Simulation summary

monoclinic ZrO2, substitutional Ir on the Zr site (Ir_Zr), charge +2, spin 3/2, about C1 symmetry, nucleus: Zr with 7 O at 2.03 to 2.42 Å, 3.4 Å from the atom with the most spin / DFT-HSE06 (remark: hardly checked against measurements for such a metal; the isotropic part is numerically unsure by about 3 MHz; the isotropic part lacks core polarization) / ⁹¹Zr isotropic hyperfine coupling constant -4.47 MHz
a-SiO2 surface model carrying 1.4 free OH per square nanometre, one impact of a neutral 25 eV Ne atom, normal incidence, impact parameters 0.34 Å to O (0.6 Å deep) and 1.46 Å to Si (1.2 Å deep), slab at 0 K, depth measured from the topmost host atom, positive inward / r²SCAN molecular dynamics (remark: the total energy wasn't well conserved; one trajectory, not a mean; a learned potential made the glass) / ΔE_pot(t = 0.8 fs) 0.01 eV / ΔE_pot(t = 5.1 fs) 0.31 eV / ΔE_pot(t = 9.4 fs) 4.16 eV / ΔE_pot(t = 13.6 fs) 11.56 eV / ΔE_pot(t = 16.9 fs) 6.44 eV / ΔE_pot(t = 29.6 fs) 11.27 eV
CH3N(CH3)CHCH adsorbed on Al-terminated NiAl(100) / RPBE//rev-vdW-DF2 (remark: the same calculation in rev-vdW-DF2 missed its lab check) / formation energy relative to CH4(g), NH3(g) and H2(g) 4.04 eV
iridium (100) surface, bare before adsorption, with 20.4 × 10¹⁴ Cl atoms/cm² adsorbed, surface unit cell of 1.18 nm² / rev-vdW-DF2//r²SCAN+rVV10 (remark: a rebuilt layer, which a real surface needn't reach; r2SCAN+rVV10 missed its lab check on level shifts; r2SCAN+rVV10's magnetism here may be an artefact) / work function 7.24 eV / work function shift with respect to the unmodified surface 1.44 eV